compound & symmetry & case & method & remark & result \\
\hline
ReKBr₆ & R3̄ & - & revTPSS & - & electronic density of states near the Fermi level (within about 0.2 eV) 0.588 states/eV per atom; electron spin polarization in an energy window around EF 100 %; highest spin moment of any atom 1.605 μB \\
InNiPtMg & F4̄3m & - & HSEsol & - & electronic density of states near the Fermi level (within about 0.2 eV) 0.367 states/eV per atom; Fermi-surface average of vF 9.434 10⁵ m/s \\
RuSrBa₂S₆ & I4/m & under 4.5 GPa & r²SCAN & doubtful: the average over energy may be far from the value at the Fermi level itself, and can even change the other way & electronic density of states near the Fermi level (within about 0.2 eV) 0.312 states/eV per atom \\
GdH₃ & P6₃/mmc & (0001) plane strained biaxially by +1% & r²SCAN & - & electronic density of states near the Fermi level (within about 0.2 eV) 0.021 states/eV per atom; electron spin polarization in an energy window around EF 90.45 %; highest spin moment of any atom 6.773 μB; strain energy 1.260 meV atom⁻¹; average of the two in-plane principal stresses (tension taken as positive) 2.382 GPa \\
GaZnTiZr & I4̄m2 & - & v2-sregTM & - & electronic density of states near the Fermi level (within about 0.2 eV) 0.807 states/eV per atom; Fermi-surface average of vF 3.112 10⁵ m/s \\
Hf6RhGa2 & P-62m & - & r²SCAN & - & electronic density of states near the Fermi level (within about 0.2 eV) 0.922 states/eV per atom \\
Ta₂BaKO₆ & Fm3̄m & - & vdW-DF3-opt1 & - & electronic density of states near the Fermi level (within about 0.2 eV) 0.165 states/eV per atom \\
VPd2 & Immm & +2% biaxial strain in the (010) plane & HSE & - & electronic density of states near the Fermi level (within about 0.2 eV) 0.653 states/eV per atom; Fermi-surface average of vF 5.038 10⁵ m/s; strain energy 5.105 meV atom⁻¹; average of the two in-plane principal stresses (tension taken as positive) 2.698 GPa \\
Li₈Pd & I4/mmm & - & SG4 & - & electronic density of states near the Fermi level (within about 0.2 eV) 0.394 states/eV per atom \\
Pd₄Mo & I4/m & (001) plane strained biaxially by +2% & GGA-PBEsol & - & electronic density of states near the Fermi level (within about 0.2 eV) 0.797 states/eV per atom; strain energy 8.652 meV atom⁻¹; average of the two in-plane principal stresses (tension taken as positive) 4.645 GPa \\
GaNi₂Fe & P4/mmm & under 7.5 GPa & GGA-PBEsol & - & electronic density of states near the Fermi level (within about 0.2 eV) 0.883 states/eV per atom; Fermi-surface average of vF 2.013 10⁵ m/s; electron spin polarization in an energy window around EF -74.44 %; highest spin moment of any atom 2.333 μB; MAE per atom (> 0 for easy axis) 0.071 meV atom⁻¹; uniaxial magnetocrystalline anisotropy constant Ku (positive for easy axis) 1.037 MJ/m³ \\
In₂Se & C2/m & - & r²SCAN & - & electronic density of states near the Fermi level (within about 0.2 eV) 0.209 states/eV per atom \\
Ti4RuCo4Ni & P4/mmm & +1.5% biaxial strain in the (001) plane, other dimensions held & r²SCAN & - & electronic density of states near the Fermi level (within about 0.2 eV) 0.895 states/eV per atom; strain energy 7.472 meV atom⁻¹; average of the two in-plane principal stresses (tension taken as positive) 6.903 GPa \\
Mn2S3 & R-3c & - & r²SCAN & - & electronic density of states near the Fermi level (within about 0.2 eV) 0.471 states/eV per atom; highest spin moment of any atom 2.927 μB \\
In₂AgNi₂Co₃ & R3m & - & r2SCAN+rVV10 & - & electronic density of states near the Fermi level (within about 0.2 eV) 0.736 states/eV per atom; electron spin polarization in an energy window around EF -60.18 %; highest spin moment of any atom 1.841 μB \\
CrMn₂ZnO₆ & R3 & - & GGA-PBEsol & - & electronic density of states near the Fermi level (within about 0.2 eV) 0.269 states/eV per atom; electron spin polarization in an energy window around EF 92.51 %; highest spin moment of any atom 3.118 μB \\